r²SCAN+SOC predicts that trigonal Cd2 Ge2 K2 O7 (P$\bar{3}$1m) has a valence spin splitting of 0.00 meV, a valence spin splitting coefficient α of 0.00 eV Å, a conduction spin splitting of 0.00 meV and a conduction spin splitting coefficient α of 0.00 eV Å.